Computed values

| Compound | System | Functional | Remark | Result |
|---|---|---|---|---|
| the reaction CH3CH(CH3)NC(CH3)NC(CH)CH3* → CH3CH(CH3)NCCH3* + CH3C(CH)N* on Al/Ni-terminated NiAl(110) | - | RPBE//rev-vdW-DF2 | - | ETS − EIS, with the adsorbed reactant as initial state 1.27 eV |
| CH3NH* → CH3N* + H* on the Si-terminated tetragonal WSi2(112) surface | - | optB88-vdW//rev-vdW-DF2 | the same calculation in rev-vdW-DF2 missed its lab check; the surface itself rearranges | ETS − EIS, with the adsorbed reactant as initial state 1.67 eV |
| BF2* → BF* + F* on Mo(321) precovered with 23.4 B/nm² | 1.11 nm² cell | rev-vdW-DF2 | this method missed its lab check on clean surfaces' barriers; the layer has a lower arrangement that the search missed; the barrier may be too high, as the path starts above the reactants' lowest state; the surface itself rearranges; the layer rearranges into a lower form than its reference | ETS − EIS, with the adsorbed reactant as initial state 1.10 eV; transition-state energy relative to that on the clean surface, both referenced to the gas phase 0.82 eV |
| decomposition of surface-bound CH2CHCHCH2 to surface-bound CH2CHCHCH and hydrogen adatom on Ru(0001) | - | optB88-vdW//rev-vdW-DF2 | the same calculation in rev-vdW-DF2 missed its lab check | ETS − EIS, with the adsorbed reactant as initial state 0.37 eV; ETS relative to the gas-phase reactant -1.90 eV |
| elementary step CH3C(O)CHC(CH2)O* → CH3CCHC(CH2)O* + O* at the Al/Co-terminated (110) surface of CoAl | - | optB88-vdW//rev-vdW-DF2 | the same calculation in rev-vdW-DF2 missed its lab check; the program warned about an electronic state | ETS − EIS, with the adsorbed reactant as initial state 0.71 eV |
| SiBr2I2* → SiBrI2* + Br* on the Si-terminated tetragonal MoSi2(112) surface | - | RPBE//rev-vdW-DF2 | an adsorbate has partly split; the barrier may be far too high, as the path may not begin at the reactant's lowest pose; the saddle is mainly another motion than the bond's breaking | ETS − EIS, with the adsorbed reactant as initial state 1.12 eV |
| reaction Zr(CH3)(Cp)* → Zr(Cp)* + CH3* on Si-terminated ZrSi2(021) (axes c < a < b) | - | rev-vdW-DF2 | this method missed its lab check | ETS − EIS, with the adsorbed reactant as initial state 0.15 eV |
| dissociation of adsorbed SiH2OC(CH3)(CHC(CH3)(O)) into adsorbed SiHOC(CH3)(CHC(CH3)(O)) and an adsorbed H atom on the (111) surface of Cu | - | r²SCAN+rVV10//rev-vdW-DF2 | the same calculation in rev-vdW-DF2 missed its lab check | ETS − EIS, with the adsorbed reactant as initial state 0.25 eV |